At the hybrid DFT (HSE06) level, monoclinic MoSrO4 in P2_1/c shows a formation enthalpy of -2.53 eV per atom. In the lab, MoSrO4 (tetragonal, I41/a) shows a formation enthalpy of -1549.3 kJ/mol (298 K).
At the WC level, the (11-20) face of rhombohedral La3P2 in R-3m (8.3 Å thin film) (remark: doubtful: it includes the strain energy of another functional's geometry) shows a surface formation energy of 1.09 J/m².
At the DFT (r2SCAN) level, I substituting for Se (next to 5 Ba and 1 Ca) in Ba3CaSe4 in Cmmm (1 in 16) shows a lattice parameter a of 9.206 angstrom, a lattice parameter b of 12.99 angstrom, a lattice parameter c of 4.597 angstrom, an average distance from the dopant site to its 6 nearest neighbors of 3.432 angstrom and a relative change in volume per atom of 0.820 %.
According to DFT (r2SCAN), tetragonal Rh3WMg2 in P4/mmm has a density of states N(E) averaged over approximately EF ± 0.4 eV of 0.577 states/eV per atom.